DFT results

crystal  space group  case  functional  remark  result
(110) surface of silicon with every outermost atom terminated by a single hydrogen atom  -  etch step H2O2(g) → H2O (near the surface, with no covalent bond to it) + O (on the site's own Si and its neighbour Si), with the surface's Si-Si (the named bond) parted (the first reaction of H2O2 near the Si-Si chain bond of (*Si)(*SiH)SiF2; once the site has reacted with 1 HF), periodic slab with a lateral area of 1.25 nm²  r2SCAN+rVV10  this method missed its lab check on barriers; another bond may react more easily  activation barrier (from the adsorbed state) 0.27 eV; transition-state energy (relative to the separated reactants) -0.08 eV; reverse barrier 5.54 eV
a-InGaZnO4 at a low density of 5.24 g/cm³  -  O atom (bonded to 2 In and 1 Zn; 3.76 Å from the defect) at an O vacancy (charge +2; the missing O was bonded to 1 In, 1 Ga and 1 Zn; nearest metals Zn at 2.2 Å, Ga at 3.0 Å, Zn at 3.4 Å, In at 3.4 Å and Zn at 3.4 Å)  r2SCAN meta-GGA  not checked against measurements; a learned potential made the glass; the structure isn't a minimum in HSE06; includes a lasting rearrangement of the glass; without the cell's charged background, about 0.2 eV higher per unit of positive charge; with the core hole its sign may differ  initial-state O 1s binding-energy shift (relative to its element's mean in the defect-free film) -0.62 eV; initial-state O 1s binding-energy shift (relative to the same atom without the defect) -0.42 eV
RuAl  Pm-3m  Ru on Al's site paired with one Al vacancy  RPBE  not checked against measurements; its lowest form is Ru vacancy plus 2 × Ru on Al's site; uses lower magnetic states in which it wasn't relaxed  binding energy (positive if they attract) (Ru vacancy and 2 × Ru on Al's site) 0.70 eV
indium phosphide  #216  [100] tensile deformation with full transverse and shear relaxation  r2SCAN meta-GGA  -  volume change (at 30% tensile strain) 13.6 %; volume change (at 32.5% tensile strain) 14.5 %; volume change (at 35% tensile strain) 15.2 %; volume change (at 37.5% tensile strain) 15.3 %; volume change (at 40% tensile strain) 14.0 %
an isolated pair of neutral K and Ag atoms  -  lowest electronic state found, spin-unrestricted  scalar-relativistic r2SCAN  -  expectation value of S² (0.25 Å apart) 0.00; expectation value of S² (0.3 Å apart) 0.00; expectation value of S² (0.35 Å apart) 2.01; expectation value of S² (0.4 Å apart) 1.01; expectation value of S² (0.45 Å apart) 1.00; expectation value of S² (0.5 Å apart) 2.01
elementary step SiCH3(ads) + H(ads) → CH4(ads) + Si(ads) on Cu(111)  -  -  harmonic transition-state theory on r2SCAN+rVV10//rev-vdW-DF2  the same calculation in rev-vdW-DF2 missed its lab check on barriers; only an estimate, as no saddle converged  log10 of the forward rate constant in s⁻¹ (200 °C, per site at unit coverages) -8.9; log10 of the forward rate constant in s⁻¹ (300 °C, per site at unit coverages) -5.2; log10 of the forward rate constant in s⁻¹ (400 °C, per site at unit coverages) -2.6; log10 of the backward rate constant in s⁻¹ (300 °C, per site at unit coverages) -1.2
scission of surface-bound W(CH2)(CH3)5 into surface-bound W(CH3)5 and CH2 on W(110)  -  -  harmonic transition-state theory on optB88-vdW//rev-vdW-DF2  the same calculation in rev-vdW-DF2 missed its lab check on barriers; a lower path, on which other bonds change too, may exist; a reactant or product has no intact minimum  log10 of the backward rate constant in s⁻¹ (300 °C, per site at unit coverages) -1.0
amorphous HfO2 with 6.7×10¹⁴ OH/cm²  -  H2O adsorbed on a full inhibitor layer of aniline (bound by aniline + OH* → C6H6N* + H2O; 4.2 per nm²), lateral cell area: 1.19 nm²  optB88-vdW//r2SCAN+rVV10  r2SCAN+rVV10 missed its lab check on layers' densities and losses; one patch of a glass that a learned potential made  molecular adsorption energy (negative if bound) -0.95 eV